formula & case & method & remark & result \\
\hline
bare Mo(110) substrate & ordered monolayer of the alcohol C18H38O (R-OH → RO* + ½ H2, R = octadecyl), molecular coverage 4.09 nm⁻², 2 per periodic cell & rev-vdW-DF2 & this kind of calculation missed its lab check; such tilts were far too large & mean tilt of the tails from the surface normal 43.5 degrees \\
In$_2$O$_3$ (cubic, Ia-3) with 6.25% Sn occupancy of the In sublattice (1.9×10²¹ cm⁻³) & charge-neutral periodic doping, site bonded to 6 oxygen atoms, cell fixed to the undoped r2SCAN lattice, dopant site symmetry -3, no spin-orbit interaction & LAK on r2SCAN geometries & the same calculation in HSE06 missed its lab check; another form is close in energy, and other methods may prefer it & rise of the absorption edge (undoped host with as many electrons in rigid bands) 1.680 eV; optical effective mass (undoped host with as many electrons in rigid bands) 0.463 m_e; unscreened plasma energy (undoped host with as many electrons in rigid bands) 2.39 eV \\